DFT results

Zr3IrAu2Zn3 (space group P-62m) by r²SCAN → formation energy from the elements -0.55 eV atom⁻¹
Cu5Te6 (space group C2/m) by r²SCAN → formation energy from the elements 0.02 eV atom⁻¹
NiBSe3 (space group C2/m) by r²SCAN+rVV10 → formation energy from the elements -0.28 eV atom⁻¹
Pd2AuAl (space group P4/mmm) by r²SCAN → formation energy from the elements -0.64 eV atom⁻¹
Ag6PdBr12 (space group R-3) by r²SCAN+rVV10 → formation energy from the elements -0.35 eV atom⁻¹
C34H26 (space group P-1) by r²SCAN+rVV10 → formation energy from the elements 0.03 eV atom⁻¹
Ba2AuIn3Sn4 (space group P-4m2) by r²SCAN → formation energy from the elements -0.47 eV atom⁻¹
Sr3Pt4In2 (space group C2/m) by r²SCAN → formation energy from the elements -0.85 eV atom⁻¹
KNa2P3O9 (space group P-1) by r²SCAN → formation energy from the elements -2.42 eV atom⁻¹
CaZr4S8 (space group R-3m) by r²SCAN → formation energy from the elements -1.93 eV atom⁻¹
Nb2V3Si4 (space group P21/c) by r²SCAN → formation energy from the elements -0.65 eV atom⁻¹
Zr2TiZn (space group P4/mmm) by r²SCAN → formation energy from the elements -0.11 eV atom⁻¹